r2SCAN+rVV10 predicts that the reaction Ru(EtCp)2 → Ru(EtCp)* + EtCp* (Ru(EtCp)2 = bis(ethylcyclopentadienyl)ruthenium) on amorphous InGaZnO4 surface with an OH density of 6.9 nm⁻² (A = 1.16 nm² per cell) (remark: crowded by its periodic images; one patch of a glass that a learned potential made; the saddle covers only part of the step; the slab has a lower form) has a partial charge of the reacting Zn atom at the transition state from Bader analysis of 1.28 e, a partial charge of the reacting O atom at the transition state from Bader analysis of -1.24 e and a partial charge of the reacting Ru atom at the transition state from Bader analysis of 0.78 e.

r2SCAN+rVV10 gives the reaction Hf(NMe2)4 → Hf(NMe2)3* + NMe2* (dissociative adsorption) on wurtzite-structured ZnO(10-10) with no adsorbates (A = 1.34 nm² per surface cell) (remark: crowded by its periodic images; the saddle covers only a later part of the step) a QTAIM (Bader) charge of the reacting Zn atom at the transition state of 1.22 e, a QTAIM (Bader) charge of the reacting O atom at the transition state of -1.31 e, a QTAIM (Bader) charge of the reacting Hf atom at the transition state of 2.53 e and a QTAIM (Bader) charge of the reacting N atom at the transition state of -1.18 e.